Simulation summary

We ran MACE-MPA-0 (machine-learned potential) on TiNb$_{4}$ [Fmmm] and found that its mean atomic volume is 18.0 Å³/atom.
We ran DFT (PBEsol) on W$_{2}$RuAg [P4/mmm] and found that its mean atomic volume is 15.0 Å³/atom.
We ran r2SCAN+rVV10 on LaAu$_{6}$Si$_{2}$ [P4/mmm] and found that its mean atomic volume is 18.4 Å³/atom.
We ran DFT (PBEsol) on Mn3FeRu12 [Im-3m] and found that its mean atomic volume is 12.8 Å³/atom.